DFT results

r2SCAN+rVV10 gives a cluster of 6 indium atoms on a silanized, (101)-oriented α-cristobalite SiO2 substrate with 2.4 trimethylsilyloxy and 2.4 OH groups per square nanometre (lowest total energy among the structures sampled, no cluster-surface reaction) (remark: this method missed its lab check; an atom lies within the surface; may include a change of the surface itself; includes the cost of raising sunken adatoms to the surface) an average adatom–adatom binding energy per atom of the cluster, isolated-adatom reference (positive = attractive) of 1.04 eV.